First-principles data

aluminum (space group Fm3̄m, cubic), Cu solute–vacancy exchange jump into a neighboring Al site, hop length 2.83 Å, hop vector (0, 0.5, 0.5) in units of the lattice vectors a, b, c | RPBE + a wind-force scattering model (remark: the same calculation in r2SCAN missed its lab check) | electron-wind coefficient K = Z*_wind ρ for current along the jump (negative for a push along the electron flow) -90 micro-ohm cm
scandium trialuminide (space group Pm3̄m, cubic), vacancy-mediated Al self-diffusion jump, hop length 2.89 Å, hop vector (0.5, 0.5, 0) in units of the lattice vectors a, b, c | RPBE + a wind-force scattering model (remark: the same calculation in r2SCAN missed its lab check; its sign is often wrong in transition metals) | electron-wind coefficient K = Z*_wind ρ for current along the jump (negative for a push along the electron flow) -93 micro-ohm cm
elemental silver (space group Fm3̄m, cubic), Ir solute–vacancy exchange jump into a neighboring Ag site, hop length 2.9 Å, hop vector (0, 0.5, 0.5) in units of the lattice vectors a, b, c | r2SCAN + a wind-force scattering model (remark: this method missed its lab check) | electron-wind coefficient K = Z*_wind ρ for current along the jump (negative for a push along the electron flow) -526 micro-ohm cm
hafnium monosilicide (space group Pnma, orthorhombic), vacancy-mediated Hf self-diffusion jump, hop length 3.33 Å, hop vector (-0.35, 0.5, 0.25) in units of the lattice vectors a, b, c | r2SCAN + a wind-force scattering model (remark: this method missed its lab check; its sign is often wrong in transition metals) | electron-wind coefficient K = Z*_wind ρ for current along the jump (negative for a push along the electron flow) -87 micro-ohm cm | electron-wind coefficient K = Z*_wind ρ for current along a (negative for a push along the electron flow) -73 micro-ohm cm | wind effective valence–resistivity product K for current parallel to b (negative for momentum transfer that pushes the atom along the electron flow) -115 micro-ohm cm
niobium metal (space group Im3̄m, cubic), Re solute–vacancy exchange jump into a neighboring Nb site, hop length 2.86 Å, hop vector (0.5, 0.5, 0.5) in units of the lattice vectors a, b, c | LAK + a wind-force scattering model (remark: the same calculation in r2SCAN missed its lab check; its sign is often wrong in transition metals) | electron-wind coefficient K = Z*_wind ρ for current along the jump (negative for a push along the electron flow) 118 micro-ohm cm
nickel monosilicide (space group Pnma, orthorhombic), vacancy-mediated Ni self-diffusion jump, hop length 2.69 Å, hop vector (-0.02, -0.5, -0.38) in units of the lattice vectors a, b, c | LAK + a wind-force scattering model (remark: the same calculation in r2SCAN missed its lab check; its sign is often wrong in transition metals) | electron-wind coefficient K = Z*_wind ρ for current along the jump (negative for a push along the electron flow) -183 micro-ohm cm
rhodium metal (space group Fm3̄m, cubic), Hf solute–vacancy exchange jump into a neighboring Rh site, hop length 2.69 Å, hop vector (0, 0.5, 0.5) in units of the lattice vectors a, b, c | r2SCAN + a wind-force scattering model (remark: this method missed its lab check; its sign is often wrong in transition metals) | electron-wind coefficient K = Z*_wind ρ for current along the jump (negative for a push along the electron flow) 65 micro-ohm cm
platinum silicide (space group Pnma, orthorhombic), vacancy-mediated Si self-diffusion jump, hop length 2.86 Å, hop vector (-0.36, -0.5, -0.17) in units of the lattice vectors a, b, c | PBEsol + a wind-force scattering model (remark: the same calculation in r2SCAN missed its lab check; the crystal distorts easily, so it may depend on the cell; its sign is often wrong in transition metals) | electron-wind coefficient K = Z*_wind ρ for current along the jump (negative for a push along the electron flow) -65 micro-ohm cm | electron-wind coefficient K = Z*_wind ρ for current along a (negative for a push along the electron flow) -39 micro-ohm cm | wind effective valence–resistivity product K for current parallel to b (negative for momentum transfer that pushes the atom along the electron flow) -103 micro-ohm cm
tungsten (space group Im3̄m, cubic), Ag solute–vacancy exchange jump into a neighboring W site, hop length 2.74 Å, hop vector (0.5, 0.5, 0.5) in units of the lattice vectors a, b, c | PBEsol + a wind-force scattering model (remark: the same calculation in r2SCAN missed its lab check; its sign is often wrong in transition metals) | electron-wind coefficient K = Z*_wind ρ for current along the jump (negative for a push along the electron flow) -73 micro-ohm cm
yttrium monosilicide (space group Cmcm, orthorhombic), vacancy-mediated Si self-diffusion jump, hop length 4.28 Å, hop vector (-1, 0, 0) in units of the lattice vectors a, b, c | r2SCAN + a wind-force scattering model (remark: this method missed its lab check; not relaxed in its magnetic state; the calculated sign isn't robust; its sign is often wrong in transition metals) | electron-wind coefficient K = Z*_wind ρ for current along the jump (negative for a push along the electron flow) -23 micro-ohm cm
molybdenum (space group Im3̄m, cubic), Nb solute–vacancy exchange jump into a neighboring Mo site, hop length 2.73 Å, hop vector (0.5, 0.5, 0.5) in units of the lattice vectors a, b, c | RPBE + a wind-force scattering model (remark: the same calculation in r2SCAN missed its lab check; its sign is often wrong in transition metals) | electron-wind coefficient K = Z*_wind ρ for current along the jump (negative for a push along the electron flow) 82 micro-ohm cm
Al₃Hf (space group I4/mmm, tetragonal), vacancy-mediated Al self-diffusion jump, Al(4d) → equivalent Al(4d) in the Al3Ti-type (D0_22) structure, d = 2.77 Å, jump vector (-0.5, -0.5, 0) in units of a, b, c | RPBE + a wind-force scattering model (remark: the same calculation in r2SCAN missed its lab check; the scattering model may not suit this case; its sign is often wrong in transition metals) | electron-wind coefficient K = Z*_wind ρ for current along the jump (negative for a push along the electron flow) -87 micro-ohm cm
Re₂Al (space group I4/mmm, tetragonal), vacancy-mediated Al self-diffusion jump, hop length 4.22 Å, hop vector (-1, 1, 0) in units of the lattice vectors a, b, c | r2SCAN + a wind-force scattering model (remark: this method missed its lab check; its sign is often wrong in transition metals) | electron-wind coefficient K = Z*_wind ρ for current along the jump (negative for a push along the electron flow) 48 micro-ohm cm
rhodium aluminide (space group Pm3̄m, cubic), vacancy-mediated Al self-diffusion jump, hop length 2.98 Å, hop vector (1, 0, 0) in units of the lattice vectors a, b, c | PBEsol + a wind-force scattering model (remark: the same calculation in r2SCAN missed its lab check; the calculated sign isn't robust; its sign is often wrong in transition metals) | electron-wind coefficient K = Z*_wind ρ for current along the jump (negative for a push along the electron flow) -3 micro-ohm cm
ruthenium metal (space group P6₃/mmc, hexagonal), Zn solute–vacancy exchange jump into a neighboring Ru site, hop length 2.7 Å, hop vector (1, 1, 0) in units of the lattice vectors a, b, c | LAK + a wind-force scattering model (remark: the same calculation in r2SCAN missed its lab check; its sign is often wrong in transition metals) | electron-wind coefficient K = Z*_wind ρ for current along the jump (negative for a push along the electron flow) 38 micro-ohm cm
RhSi (space group Pnma), jump of one host Si atom into a neighboring Si vacancy, 3.71 Å jump with fractional vector -0.5, 0, -0.39 | r2SCAN + a wind-force scattering model (remark: this method missed its lab check; may be far off, as the crystal has few carriers; the calculated sign isn't robust; its sign is often wrong in transition metals) | electron-wind coefficient K = Z*_wind ρ for current along the jump (negative for a push along the electron flow) -74 micro-ohm cm | electron-wind coefficient K = Z*_wind ρ for current along a (negative for a push along the electron flow) -689 micro-ohm cm | wind-force parameter K = Z*w ρ for c-axis current (negative when the electron wind pushes the atom along the electron flow) 709 micro-ohm cm